Calculated properties

crystal	symmetry	case	functional	remark	result
aqueous-phase scission of the tungsten–oxygen bond in WO2(OH)-OWO2OH (a molecular model for WO3) by HF	-	1 M etchant, 3 more waters treated explicitly, bond from the metal to the incoming group forms first	PBE0-D3(BJ)/SMD//B3LYP-D4	this method missed its lab check; the metal has fewer neighbors than in many solids, so may react far more easily than its film; the metal may hold too few waters; ωB97M-V's barriers on metals are below measured ones; forms with a further bridge, which can be much lower, were left out	log10 of the Eyring rate per bond in s⁻¹ (25 °C, 1 mol/L of etchant) 5.1
reactant complex of the gas-phase ligand exchange Mo((CH3)3CN)2Cl2 + SiH3N(CH3)2 → Mo((CH3)3CN)2(N(CH3)2)Cl + SiH3Cl	-	2S+1 = 1	ωB97X-D3(BJ)	-	Si-Cl distance (bond that the reaction forms) 3.00 Å; Si-Cl Mayer bond order (bond that the reaction forms) 0.10
non-crystalline In-Zn oxide of metal composition In:Zn = 1:2	-	Zn atom (bonded to 3 O; to 4 O without the defect; 1.56 Å from the defect) at an O vacancy (charge 0; the missing O was bonded to 4 Zn; nearest metals Zn at 1.6 Å, Zn at 1.7 Å, Zn at 1.8 Å, Zn at 2.4 Å and Zn at 3.4 Å)	r2SCAN	not checked against measurements; a learned potential made the glass; with the core hole its sign may differ	initial-state Zn 1s binding-energy shift (relative to its element's mean in the defect-free film) 0.89 eV; initial-state Zn 1s binding-energy shift (relative to the same atom without the defect) 0.82 eV
non-crystalline In-Zn oxide of metal composition In:Zn = 5:1	-	In atom (bonded to 5 O; to 6 O without the defect; 2.26 Å from the defect) at an O vacancy (charge +2; the missing O was bonded to 3 In; nearest metals In at 2.3 Å, In at 2.5 Å, In at 3.2 Å, In at 3.6 Å and In at 3.7 Å)	LAK on r2SCAN geometries	such values missed their lab check, which had only other elements; a learned potential made the glass; includes a lasting rearrangement of the glass	quadrupole coupling C_Q of ¹¹⁵In 292 MHz
non-crystalline In-Zn oxide of metal composition In:Zn = 2:1	-	In atom (bonded to 5 O; to 6 O without the defect; 3.00 Å from the defect) at an O vacancy with one H 2.8 Å away (charge -1; as H on metal; the missing O was bonded to 3 In; the metals nearest to the vacant site are In at 1.4 Å, Zn at 2.0 Å, Zn at 2.4 Å, In at 2.5 Å and Zn at 3.2 Å)	r2SCAN	not checked against measurements; a learned potential made the glass; the structure isn't a minimum in HSE06; it may ionize in a larger cell; metals trap two of the electrons, and in HSE06 such forms are almost never as stable as charge +1; without the cell's charged background, about 0.2 eV higher per unit of positive charge; with the core hole its sign may differ	initial-state In 1s binding-energy shift (relative to its element's mean in the defect-free film) -0.21 eV; initial-state In 1s binding-energy shift (relative to the same atom without the defect) 0.01 eV
monolayer WSe2 on a polar monolayer of CuBiP2Se6	-	2×2 on 1×1 cells, the polar layer strained to fit, the polar layer's dipole away from WSe2, which lies on its side without the Cu	rev-vdW-DF2	not checked against measurements	valence band maximum relative to the vacuum above -5.327 eV; conduction band minimum relative to the vacuum above -4.798 eV
reaction CoH(PF3)4(g) + 1/2 H2O2(g) → Co(s) + 4 PF3(g) + H2O(g)	-	-	rev-vdW-DF2	this method missed its lab check, putting depositions too far uphill	electronic reaction energy 0.37 eV; reaction free energy with each gas at 1 bar (200 °C) -2.52 eV; reaction free energy with each gas at 1 bar (300 °C) -3.08 eV; reaction free energy with each gas at 1 bar (400 °C) -3.62 eV
Ga vacancy near the interface of coherently strained Al0.25Ga0.75N on GaN(0001)	-	1.6 Å deep in GaN from interface 2, the N-polar (000-1) face of GaN in contact with Al0.25Ga0.75N, 4-fold N coordinated	HISS	one site in one model; the same calculation in HSE06 missed its lab check	transition level above valence band of GaN (0/-1) 1.56 eV; transition level above valence band of GaN (-1/-2) 2.26 eV; transition level above valence band of GaN (-2/-3) 2.69 eV
gas-phase dissociation SbH(tBu)2 → Sb(tBu)2 + H	-	-	r2SCAN-D4//ωB97X-D3(BJ)	not checked against measurements	bond dissociation energy at 0 K 2.76 eV
isolated Ti adatom on Al(111) under 1.5% biaxial tensile strain	-	-	RPBE	the same calculation in r2SCAN+rVV10 missed its lab check on metal adatoms	adsorption energy from the free atom (negative if bound) -3.025 eV
amorphous HfOF2	-	reaction Hf(acac)2* + F* + Hacac(g) → Hf(acac)3* + HF(g) at a top Hf atom (originally bonded to 6 F), 1.39 nm² cell	RPBE//r2SCAN+rVV10	not checked against measurements; a state may be metastable; crowded by its periodic images; one site of one small amorphous model	reaction energy of the ligand's uptake 1.51 eV
reaction 2 MoOCl4(g) + 21/2 SiH2Cl2(g) → MoSi2(s) + MoO2Cl2(g) + 3/2 SiCl4(g) + 7 SiHCl3(g) + 7 H2(g)	-	-	optB88-vdW//rev-vdW-DF2	this method missed its lab check, putting depositions too far uphill	electronic reaction energy -4.99 eV; reaction free energy with each gas at 1 bar (200 °C) -6.71 eV; reaction free energy with each gas at 1 bar (300 °C) -7.01 eV; reaction free energy with each gas at 1 bar (400 °C) -7.32 eV
RuTi	Pm-3m	Hf migration by the vacancy mechanism, on Ti's site, paired with a vacancy of Ti, rich limits set by the pure elements or spontaneous vacancies, ignoring other compounds	optB86b-vdW on r2SCAN geometries	the same calculation in r2SCAN missed its lab check; diffusion in real samples may be far faster	activation energy of diffusion with equilibrium vacancies (Ru-rich) 4.51 eV; activation energy of diffusion with equilibrium vacancies (Ti-rich) 6.04 eV
reaction ZrBr4(g) + 4 SiH2Cl2(g) → ZrSi2(s) + 2 SiCl2(g) + 4 HBr(g) + 4 HCl(g)	-	-	rev-vdW-DF2	this method missed its lab check, putting depositions too far uphill	electronic reaction energy 9.06 eV; reaction free energy with each gas at 1 bar (200 °C) 5.72 eV; reaction free energy with each gas at 1 bar (300 °C) 5.08 eV; reaction free energy with each gas at 1 bar (400 °C) 4.44 eV
fluorinated α-Al2O3(0001) with 15.3 F/nm²	-	reaction Al* + 3 F* + 2 iPrOH(g) → Al vacancy + AlF(OiPr)2(g) + 2 HF(g) at a top Al atom (originally bonded to 3 O and 3 F), surface area of 1.37 nm² per cell	rev-vdW-DF2//r2SCAN+rVV10	r2SCAN+rVV10 missed its lab check on which materials etch	overall reaction energy per atom removed 4.93 eV
gaseous SnF4(CO)	-	name: carbonyltetrafluorotin	binary-encounter-Bethe (BEB) theory on G0W0 levels//ωB97X-D3(BJ)	not checked against measurements	total electron-impact ionization cross section at 200 eV 9.22 Å²; total electron-impact ionization cross section at 500 eV 6.03 Å²; total electron-impact ionization cross section at 1000 eV 3.82 Å²
Mo3Si	Pm-3n	vacancy-mediated gallium diffusion, Mo-site substitutional–vacancy pair, vacancy also on the Mo site	PBEsol on r2SCAN geometries	the same calculation in r2SCAN missed its lab check; an upper bound	activation energy of diffusion at a fixed vacancy concentration 1.76 eV
V_O + H near the interface of m-HfO2(001) on amorphous SiO2	-	at a depth of 0.6 Å in amorphous SiO2 from interface 1	HSE06	one site in one model; a metastable level; this method missed its lab check	transition level above valence band of monoclinic HfO2 (+1/0) 5.12 eV
reaction Al(C2H5)3* → Al(C2H5)2* + C2H5* on Al-terminated γ-TiAl(110) precovered with 17.5 F per nm²	-	in-plane cell area 1.37 nm²	r2SCAN+rVV10//rev-vdW-DF2	the same calculation in rev-vdW-DF2 missed its lab check on clean surfaces' barriers; the layer has a lower arrangement that the search missed; the barrier may be too high, as the path starts above the reactants' lowest state; the surface itself rearranges; the search may have missed a lower arrangement of the layer; may include a further rebuilding of the surface; the slab's lower magnetic state isn't used; it binds differently on the clean surface	energy of the transition state less that on the clean surface, both relative to the gas 0.88 eV
Si2Cl6 on the Co-precovered (20.5 atoms nm⁻²), Co/Si-terminated CoSi(100) surface	-	in-plane cell area 1.17 nm²	RPBE//rev-vdW-DF2	the same calculation in rev-vdW-DF2 missed its lab check on clean surfaces; it may split as it lands; an adsorbed state may be short-lived; it binds differently on the clean surface	change in adsorption energy from the clean surface (positive if weaker) 0.78 eV
SiGe (space group F-43m) doped with 3.7×10²⁰ cm⁻³ V occupying 1.56% of the Si sublattice	-	ordered alloy, neutral dopants in a periodic supercell, undoped r2SCAN lattice parameters, without SOC	TASK on r2SCAN geometries	not checked against measurements	number of free holes per dopant 1
4H-CSi	-	nearest-neighbor Sc_Si–F_C pair, charge-state-specific ground-state geometry	DD-r2SCAN	not checked against measurements	relaxation volume (charge +2, Fermi level at the valence band top) 10.8 Å³; relaxation volume (charge +2, Fermi level at the conduction band bottom) 11.8 Å³; slope of the formation energy with tensile biaxial strain in the (001) plane (charge +2, Fermi level at the valence band top) -393 meV/%; slope of the formation energy with tensile strain under uniaxial stress along [100] (charge +2, Fermi level at the valence band top, minimum over orientations) -165 meV/%; slope of the formation energy with tensile strain under uniaxial stress along [100] (charge +2, Fermi level at the valence band top, maximum over orientations) -151 meV/%
non-crystalline Ga-Zn oxide of metal composition Ga:Zn = 2:1	-	O atom (bonded to 2 Ga and 1 Zn at 1.85 to 1.94 Å), quenched structure 7, no defects	LAK on r2SCAN geometries	such values missed their lab check; a learned potential made the glass	quadrupole coupling C_Q of ¹⁷O 4.89 MHz
surface obtained from hydroxylated MgO(111) (13.1 bridging OH per nm²) by 9.8 OH-to-F substitutions per nm²	-	surface area of 0.92 nm² per cell	HSE06//r2SCAN+rVV10	-	highest occupied level of the slab's upper half (relative to vacuum) -7.62 eV
beta-Ga2O3 (010) (clean surface)	-	C atom (in CH3; bonded to 3 H, and to Ga of the surface) of reacted AlMe3 (split into C2H6Al (on Ga and O) and CH3 (on Ga)), adsorbed at a surface density of 0.73 × 10¹⁴ per cm²	HSE06 ΔSCF on r2SCAN+rVV10 geometries	its lab check passed, but had no case like this; the surface is metastable, as it has a lower form; other products may be lower	core-level C 1s binding energy (from the vacuum level of the adsorbate-free surface, calibrated to one measured line) 289.27 eV
normal Al-O bond in the near-interface region of Al2O3 on As-terminated In0.5Ga0.5As(001)	-	1.7 Å into the amorphous Al2O3 from interface 1, the upper As-terminated (001) face of In0.5Ga0.5As against Al2O3, total charge 0, reaction: Al-O + H2 → Al-H + H-O	r2SCAN+rVV10	one path at one site in one model; may include a change elsewhere in the stack; not checked against measurements	forward barrier 0.96 eV; reverse barrier 1.52 eV; reaction energy (final less initial state) -0.56 eV
amorphous In-Ga-Zn oxide (In:Ga:Zn = 1:4:1)	-	O atom (neighbours Ga at 1.81 Å (which has 4 O), Ga at 1.90 Å (3 O), Ga at 2.04 Å (5 O); 2.89 Å from the defect) at an O vacancy (charge 0; the missing O was bonded to 1 In and 2 Ga; nearest metals Ga at 1.3 Å, Ga at 1.6 Å, In at 2.2 Å, In at 3.4 Å and Ga at 3.4 Å), 1 eV broadening, energy scale calibrated to ZnO's measured peak	r2SCAN with a full core hole	such values missed their lab check; a learned potential made the glass	onset of the O K-edge absorption (where the cross-section reaches 0.25 Mb) 532.27 eV; centroid of the O K-edge absorption (over 528 to 548 eV) 538.70 eV; peak energy of the O K-edge absorption (1st of 3 peaks) 534.4 eV; peak energy of the O K-edge absorption (2nd of 3 peaks) 537.2 eV; peak energy of the O K-edge absorption (3rd of 3 peaks) 539.4 eV
AlSc	Pm-3m	vacancy-mediated germanium diffusion, Al-site substitutional–vacancy pair, vacancy also on the Al site	RPBE on r2SCAN geometries	the same calculation in r2SCAN missed its lab check; the whole cell distorts, so it may depend on the cell's size; an upper bound	activation energy of diffusion at a fixed vacancy concentration 2.18 eV
HCHO* dissociation to CH2* + O* on the (110) face of Al-terminated D0₂₃ (ZrAl3-type) ZrAl3	-	-	harmonic transition-state theory on rev-vdW-DF2	this method missed its lab check on barriers	log10 of the forward rate constant in s⁻¹ (200 °C) 7.3; log10 of the forward rate constant in s⁻¹ (300 °C) 8.2; log10 of the forward rate constant in s⁻¹ (400 °C) 8.9; log10 of the backward rate constant in s⁻¹ (300 °C, per site at unit coverages) -9.1; log10 of the reaction probability per collision from the gas (300 °C) 0.0
solid Mn(C4H11NO)(acac)2 (C4H11NO has SMILES CN(C)CCO)	-	crystalline molecular solid, P-1 symmetry, primitive-cell Z = 2	rev-vdW-DF2	-	mean Mn-O bond length 2.145 Å; mean Mn-N bond length 2.361 Å; shortest intermolecular O-H contact 1.66 Å; shortest intermolecular C-H contact 2.56 Å; shortest intermolecular O-O contact 2.63 Å; shortest intermolecular Mn-O contact 4.00 Å
bare ZnS(110) of the F4̄3m zinc-blende polymorph	-	etch step CH2F2(g) → CH2F (on 1 S) + F (on 1 Zn) (CH2F2 breaking its C-F bond), surface area of 1.22 nm² per cell	r2SCAN+rVV10	-	F-C distance at the transition state (a bond that the reaction breaks) 2.01 Å; lower bound on the transition state's imaginary frequency 381 cm-1
Ge(100)-(2×1):F with one F on each dimer atom	-	etch step (*Ge)2(*GeF)GeF + F(g) → (*Ge)2GeF2 + *GeF• (F• breaking the Ge-Ge dimer bond), surface area of 1.28 nm² per cell	r2SCAN+rVV10	this method missed its lab check on barriers; no saddle was found; semilocal DFT tends to lower or remove radicals' barriers	activation barrier (from the start of the path) 0.00 eV